a shorted capacitor of wurtzite AlN (0001) between Mo(111) electrodes, 8 cation planes thick, bcc Mo strained to fit the film, abrupt single-domain model, at the interface that the polarization points toward / r2SCAN+rVV10 (remark: not checked against measurements; an electrode reconstructed; the film reconstructed here) / number of contacts from film N to electrode Mo, normalized by interface area: 4.0 per nm² / minimum N(film)–Mo(electrode) interatomic distance d_min: 2.44 angstrom / mean interfacial bond length between film N and electrode Mo: 2.46 angstrom / number of contacts from film Al to electrode Mo, normalized by interface area: 24.0 per nm² / minimum Al(film)–Mo(electrode) interatomic distance d_min: 2.59 angstrom / mean interfacial bond length between film Al and electrode Mo: 2.81 angstrom
wurtzite AlN(0001) capacitor with Mo-terminated MoN(0001) electrodes under short-circuit boundary conditions, 8 cation planes thick, NiAs-type MoN strained to fit the film, abrupt single-domain model, at the interface that the polarization points away from / r2SCAN+rVV10 (remark: not checked against measurements) / number of contacts from film N to electrode Mo, normalized by interface area: 20.6 per nm² / minimum N(film)–Mo(electrode) interatomic distance d_min: 2.19 angstrom / mean interfacial bond length between film N and electrode Mo: 2.35 angstrom / number of contacts from film Al to electrode Mo, normalized by interface area: 20.6 per nm² / minimum Al(film)–Mo(electrode) interatomic distance d_min: 2.73 angstrom / mean interfacial bond length between film Al and electrode Mo: 2.97 angstrom